First-principles data

am-HfO2 with a surface OH concentration of 6.7 per nm², surface O atom (bonded to 3 Hf, and to Hf of the adsorbate; 3.6 Å below the adsorbate-free surface's top heavy atom; one of 2 alike) beside intact adsorbed Hf(OMe)4, adsorbed at a surface density of 0.84 × 10¹⁴ per cm² by r²SCAN+rVV10 (remark: one small patch, and a learned potential made the glass) → shortest bond length O-Hf 2.07 Å, longest bond length O-Hf 2.46 Å, bond length O-Hf (to the adsorbate) 2.18 Å